{"compound": "Ti self-diffusion along the (10-12)[1-210] symmetric tilt grain boundary in hcp Ti", "method": "RPBE", "remark": "the same calculation in r2SCAN missed its lab check; not relaxed in its magnetic state", "energy of formation of a Ti vacancy [eV]": 1.25}